{"compound": "Cu5LuS4", "space_group": "P2/m, monoclinic", "method": "DD-r2SCANH with spin-orbit coupling", "calculated bandgap energy [eV]": 2.14}
{"compound": "O11S2TeZn3", "space_group": "P1, triclinic", "method": "HSE06 hybrid DFT", "calculated bandgap energy [eV]": 5.19}
{"compound": "Cs2F6Pb", "space_group": "Fm-3m, cubic", "method": "r2SCAN meta-GGA", "rigidity modulus [GPa]": 5, "Young's modulus [GPa]": 14}
{"compound": "AuPt3", "space_group": "Pm-3m, cubic", "method": "r2SCAN+rVV10", "ΔEf [eV/atom]": 0.05}
{"compound": "Br6FeNb", "space_group": "P-31m, trigonal", "method": "PBE+U", "remark": "the magnetic order is undecided", "net spin moment [Bohr magnetons per atom]": 0.38}
{"compound": "AgP2S6Sb", "space_group": "P-31c, trigonal", "method": "r2SCAN+rVV10", "E_exf [meV Å⁻²]": 15.4}
{"compound": "LaO6Ta2", "space_group": "P4/mmm, tetragonal", "method": "DFT (PBE)", "net spin moment [Bohr magnetons per atom]": 0.00}
{"compound": "CoF6MnPd", "space_group": "P312, trigonal", "system": "element: Pd", "method": "PBEsol+U+V", "average linear-response Hubbard U [eV]": 5.75, "linear-response inter-site V averaged over the ligands [eV]": 1.28, "d-projected weight at the valence-band maximum (VBM) within PBEsol+U+V [%]": 49}
{"compound": "Ir9Si", "space_group": "P4/m, tetragonal", "method": "r2SCAN meta-GGA", "ρ [g/cc]": 20.81, "formation energy ΔEcp relative to the most competing phases [meV atom⁻¹]": 124, "E_coh per atom [eV/atom]": 6.92, "electronic DOS g(EF) [per eV per atom]": 0.83}
{"compound": "PbFCl-type FISr", "method": "HSEsol", "calculated bandgap energy [eV]": 5.46}
{"compound": "HO2V", "space_group": "P21/c, monoclinic", "method": "r2SCAN+rVV10", "ρ [g/cc]": 4.31, "formation energy ΔEcp relative to the most competing phases [meV atom⁻¹]": -21, "E_coh per atom [eV/atom]": 5.36, "electronic DOS g(EF) [per eV per atom]": 0.24, "experimental value": "HO2V (montroseite, Pnma): density = 4 g/cm³"}
{"compound": "SrCa2WO6", "space_group": "P21", "method": "r2SCAN meta-GGA", "ΔEf [eV/atom]": -3.05}